DFT results

When interstitial N in the Ru(10-10) subsurface (weakest-bound N at 10.1 atoms/nm² (7/cell), most stable site at 2.15–4.3 Å depth, others still adsorbed) is calculated with r2SCAN+rVV10 on rescaled rev-vdW-DF2 geometries (remark: the same calculation in rev-vdW-DF2 missed its lab check on pure metals; reference state: metastable, as a structure with two adatoms bonded lies lower), the energy relative to N on the surface is 1.64 eV.